Calculated properties

## magnesium tellurite molybdate (MgMoTeO6) [P21212, no. 18]
HSE06 hybrid DFT results
electronic permittivity: 4.03
refractive index: 2.01
birefringence: 0.285
reflectance below the gap: 0.112
electronic polarisability: 13.9 Å³ per formula unit

## MgO4Zn3 [Pmn21, no. 31]
HSE06 hybrid DFT results
electronic permittivity: 3.45
refractive index: 1.86
birefringence: 0.016
reflectance below the gap: 0.090
electronic polarisability: 10.1 Å³ per formula unit